Simulation summary

| Formula | Space group | Case | Method | Remark | Surface energy [J/m²] |
|---|---|---|---|---|---|
| Y4NbN5 | I4 | (110) surface, 10.6 Å thick film | DFT-PBEsol | - | 1.85 |
| LaYCu2O4 | P-3m1 | (11-20) surface, 3.7 Å thick film | DFT-PBEsol | - | 0.68 |
| BaIr2Sn2 | Fddd | (010) surface, 11.5 Å thick film | DFT-r2SCAN | - | 1.03 |
| CoTi2S4 | C2/m | (001) surface, 15.3 Å thick film | DFT-HSE06 | doubtful: it includes the strain energy of another functional's geometry | 1.59 |
| CaAgF3 | R3c | (11-20) surface, 5.9 Å thick film | DFT-PBEsol | - | 0.36 |
| RbMgAgTe2 | I-4m2 | (100) surface, 13.4 Å thick film | SevenNet-0 (machine-learned potential) | doubtful: the cells may differ in a second way, such as a distortion that only some of them made, so their differences needn't come from the stated change | 0.20 |
| SrMgLaIn | P4mm | (110) surface, 5.6 Å thick film | DFT-HSE06 | doubtful: it includes the strain energy of another functional's geometry | 0.68 |
| Fe2Al3 | I4/mmm | (001) surface, 14.2 Å thick film | DFT-PBEsol | - | 1.27 |